DFT results

| Crystal | Symmetry | System | Method | Result |
|---|---|---|---|---|
| CaLaTeSe | P4mm | 2 + 2 superlattice | vdW-DF-cx | electronic DOS in a window of about ±0.4 eV centered on the Fermi energy 0.379 states/eV per atom |
| MnRhCoGa | F-43m | - | SOGGA | electronic DOS in a window of about ±0.4 eV centered on the Fermi energy 0.612 states/eV per atom; spin polarization around the Fermi energy 66.26 %; maximum spin magnetic moment on a single atom 3.017 Bohr magnetons |
| La$_2$Pd$_4$Sb$_2$AsP | P-4m2 | 1 + 1 superlattice | HSE06 hybrid DFT | electronic DOS in a window of about ±0.4 eV centered on the Fermi energy 0.275 states/eV per atom |
| Zr$_2$Co$_2$Ni | Immm | - | DFT-LDA | electronic DOS in a window of about ±0.4 eV centered on the Fermi energy 1.171 states/eV per atom |
| Ti$_2$In | Cmcm | - | LAK | electronic DOS in a window of about ±0.4 eV centered on the Fermi energy 0.905 states/eV per atom |
| NbMoS4 | R3m | 1 + 1 superlattice | BEEF-vdW | electronic DOS in a window of about ±0.4 eV centered on the Fermi energy 0.386 states/eV per atom |
| Mg$_4$Ta$_2$Pd$_3$Pt$_3$ | P4/mmm | 1 + 1 superlattice | TM | electronic DOS in a window of about ±0.4 eV centered on the Fermi energy 0.449 states/eV per atom |